First-principles data

formula & space group & method & result & expt. \\
\hline
copper indium ditelluride (CuInTe$_{2}$) & R$\bar{3}$m, rhombohedral & PET-OMat-S (machine-learned potential) & arithmetic mean of the Voigt and Reuss shear moduli 18.79 GPa; E$_{VRH}$ 50.81 GPa; c$_{11}$ 75.16 GPa; c$_{12}$ 49.08 GPa; c$_{13}$ 45.48 GPa; c$_{33}$ 84.31 GPa & CuInTe2 (chalcopyrite, I-42d): Young's modulus 64 GPa (ultrasound) \\
Ti2VMoN2 & Imm2 & DFT-LDA & cell volume per atom 11.4 Å^3/atom & - \\
ZrCo$_{4}$Al$_{8}$ & I4/mmm, tetragonal & DFT (PBEsol) & density ρ 5.115 g/cc; mean nearest-neighbor separation 2.510 Å; lattice parameter a 8.377 Å; c 5.022 Å; Zr-site bond length averaged over the 20 nearest neighbours 3.094 Å & - \\
Cr$_{4}$Pd$_{4}$Ga$_{2}$Si$_{5}$ & I4/mmm, tetragonal & DFT (PBE) & net magnetic moment μ 0.64 μ_B/atom & - \\